At the MS2 level, molybdenum nitride (MoN) (P6$_3$/mmc) shows a DOS near E$_F$ (about ±0.2 eV) of 0.353 states/eV per atom.

According to GGA-PBEsol, cadmium titanium tin carbide (CdTi$_4$SnC$_2$) (P-6m2) has a DOS near E$_F$ (about ±0.2 eV) of 0.417 states/eV per atom, an arithmetic mean of the Voigt and Reuss shear moduli of 89.99 GPa, a Young's modulus E in the Hill approximation of 221.6 GPa, a C$_{11}$ of 287.8 GPa, a C$_{12}$ of 80.14 GPa and a C$_{13}$ of 63.08 GPa.

According to vdW-DF2, scandium sulfide (Sc$_3$S$_4$) (I4/mmm) ((100) plane strained biaxially by +1.6%) has a DOS near E$_F$ (about ±0.2 eV) of 0.350 states/eV per atom, a strain energy of 5.501 meV atom⁻¹ and a mean in-plane stress σ$_∥$ (positive = tensile) of 2.552 GPa.

According to DFT-LDA, intermetallic Ca$_4$CuZn (P4/mmm) has a DOS near E$_F$ (about ±0.2 eV) of 0.920 states/eV per atom.

According to r²SCAN+SOC, Ti4VPd3 (P4/mmm) has a DOS near E$_F$ (about ±0.2 eV) of 1.122 states/eV per atom.

At the r²SCAN+D3(BJ) level, Nb4C2SeSTe2 (Cm) (+1.5% biaxial strain in the (100) plane) shows a DOS near E$_F$ (about ±0.2 eV) of 0.180 states/eV per atom, a strain energy of 6.967 meV atom⁻¹ and a mean in-plane stress σ$_∥$ (positive = tensile) of 4.103 GPa.

According to HSE, strontium nickel tin nitride (SrNiSnN) (P4/nmm) (remark: doubtful) has a DOS near E$_F$ (about ±0.2 eV) of 0.198 states/eV per atom.

At the GGA-PBEsol level, intermetallic LaZrCu$_2$Ga$_2$ (P-6m2) shows a DOS near E$_F$ (about ±0.2 eV) of 0.922 states/eV per atom, an arithmetic mean of the Voigt and Reuss shear moduli of 47.52 GPa, a Young's modulus E in the Hill approximation of 122.5 GPa, a C$_{11}$ of 185.8 GPa, a C$_{12}$ of 62.39 GPa and a C$_{13}$ of 66.99 GPa.

According to r²SCAN+SOC, intermetallic ZrAuCu$_4$ (F-43m) ((111) plane strained biaxially by +0.8%) has a DOS near E$_F$ (about ±0.2 eV) of 0.533 states/eV per atom, a strain energy of 1.626 meV atom⁻¹ and a mean in-plane stress σ$_∥$ (positive = tensile) of 2.311 GPa.

According to HSE, SrZnGa (Imm2) has a DOS near E$_F$ (about ±0.2 eV) of 0.327 states/eV per atom.

According to vdW-DF3-opt2, AgPd (P3m1) has a DOS near E$_F$ (about ±0.2 eV) of 0.766 states/eV per atom and a Fermi-surface average of v$_F$ of 4.203 10⁵ m/s.

At the BEEF-vdW level, V4WOs (Cmmm) shows a DOS near E$_F$ (about ±0.2 eV) of 0.510 states/eV per atom.